Calculated properties

With rev-vdW-DF2, we obtain for subsurface S_i in Ti(0001) (1.9 S nm⁻², minimum-energy subsurface site no deeper than 2.15 Å) (remark: magnetic, but relaxed without spin) a h_S above the clean-surface top atomic plane of -0.81 Å, a nearest-neighbor S–Ti distance of 2.32 Å and a q_Bader(S) of -1.74 e.